{"compound": "copper aluminum ditelluride (CuAlTe2)", "system": "2D slab", "method": "DFT-HSE06", "electron affinity [eV]": 3.1}
{"compound": "MgAu2AgAl2", "space_group": "P-3m1, no. 164", "system": "(10-10) slab, 7.8 Å slab", "method": "DFT-r2SCAN", "density of states within about 0.2 eV of the Fermi energy [states/eV per atom]": 0.228}
{"compound": "Hf5CN4", "space_group": "I4/mmm, no. 139", "system": "V_{N}⁰ (site 1 of 2), 50-atom supercell, referenced to the pure elements", "method": "DFT-HSE06", "remark": "doubtful: it includes the strain energy of another functional's geometry", "formation energy [eV]": 3.5}
{"compound": "ordered Mg0.2Hg0.4Zn0.4Te", "space_group": "I-4m2, no. 119", "system": "(100) slab, 8.9 Å slab", "method": "HSEsol", "ionization potential [eV]": 5.6}
{"compound": "Ta2WMoSe8", "space_group": "P1", "system": "neutral W-on-Se antisite (site 5 of 8), 24-atom cell", "method": "DFT-r2SCAN", "density of states within about 0.4 eV of the Fermi energy [states/eV per atom]": 0.298}
{"compound": "Ni4Cu3Zn", "space_group": "I4/mmm", "system": "(100) surface, 4.0 Å film", "method": "DFT-PBEsol", "surface energy per unit area [J/m^2]": 2.0}
{"compound": "ordered Zr1.5Ti2.5CoAg3", "space_group": "I4mm, no. 107", "method": "DFT-r2SCAN", "ΔH_f [eV/atom]": 0.0}
{"compound": "CuHgInTe3", "space_group": "Cm", "system": "(010) surface, 4.4 Å film", "method": "HISS", "calculated E_g^dir [eV]": 2.150}
{"compound": "ScPd7As2", "space_group": "I4/mmm, no. 139", "system": "(100) slab, 6.0 Å slab", "method": "r2SCAN+D3(BJ)", "density of states within about 0.2 eV of the Fermi energy [states/eV per atom]": 0.469}
{"compound": "La7Bi3N2", "space_group": "Cmmm, no. 65", "system": "(100) slab, 7.7 Å slab", "method": "DFT-PBEsol", "density of states within about 0.2 eV of the Fermi energy [states/eV per atom]": 0.911}
{"compound": "Sr2Rh3AgSb4", "space_group": "P-4m2, no. 115", "method": "DFT-r2SCAN", "density of states within about 0.4 eV of the Fermi energy [states/eV per atom]": 0.535}
{"compound": "Ca2PtAl3", "space_group": "R-3m, no. 166", "system": "Ca_{Al}⁰, 24-atom supercell", "method": "MS-B86bl", "density of states within about 0.4 eV of the Fermi energy [states/eV per atom]": 0.455}
{"compound": "ordered AlAs0.25P0.75", "space_group": "Pm-3m, no. 221", "method": "DFT (LDA)", "ΔH_f [eV/atom]": -0.3}
{"compound": "cobalt monosilicide (CoSi)", "space_group": "Pnma, no. 62", "system": "(100) slab, 7.9 Å slab", "method": "DFT-PBEsol", "electron work function [eV]": 4.9, "expt.": "CoSi (P213): work function = 4.87 eV (polycrystal)"}
{"compound": "Sr3MnN3", "space_group": "Cmcm, no. 63", "system": "N_{i}⁰, 28-atom supercell", "method": "DFT-r2SCAN", "maximum change in position of a host atom [angstrom]": 0.437}
{"compound": "LiReO3", "space_group": "R3c", "system": "(11-20) surface, 5.1 Å film", "method": "HSE12", "remark": "doubtful", "electron affinity [eV]": 4.1}